crystal & symmetry & system & method & remark & result \\
\hline
Al$_2$IrOsZn & No. 107 & - & r2SCAN meta-GGA & - & energy of formation -0.56 eV/atom \\
B$_2$Mg$_3$N$_4$ & No. 21 & - & HSE06 hybrid DFT & - & volume 14.7 Å³/atom \\
NiAs-type AsTi & - & (10-10) face & r2SCAN meta-GGA & on (10−10), with the saddle 0.28 eV below the gas & barrier to splitting gaseous NH3 in r2SCAN 0.00 eV \\
LaMg2Si2 & P4/mmm & - & r2SCAN meta-GGA & - & calculated band gap 0.00 eV \\
As$_{15}$Ba$_4$Cs$_4$Cu$_5$Ni$_{11}$Si & No. 1 & - & r2SCAN meta-GGA & - & density 6.03 g/cm³; energy above competing phases 72 meV/atom; cohesive energy 3.75 eV/atom; states at Fermi level 0.49 per eV per atom \\
TeO3 & R-3c & - & r2SCAN meta-GGA & - & shear modulus 116 GPa; Young's modulus 259 GPa \\
YCu3O6 & I41/a & - & r2SCAN+U & - & bulk modulus 120 GPa \\
La23CmCu24Bi32 & I-4 & - & r2SCAN+rVV10 & - & bulk modulus 71 GPa \\
CuGaZr & No. 216 & - & r2SCAN meta-GGA & - & shear modulus 68 GPa; Young's modulus 173 GPa \\
Al$_3$B$_{16}$Hf$_{11}$ & No. 187 & - & r2SCAN meta-GGA & - & net moment 0.00 μB/atom \\
AlCu$_{17}$P$_9$ & No. 25 & - & r2SCAN meta-GGA & - & shear modulus 49 GPa; Young's modulus 131 GPa \\
F$_2$Ge & No. 62 & - & r2SCAN+D4 & - & bulk modulus 18 GPa \\